Compound & Space group & Case & Functional & Calculated band gap [eV] \\
\hline
SnAuBa & P6$_{3}$/mmc, #194 & +1.5% biaxial strain parallel to (11-20) & HSE & 0.0 \\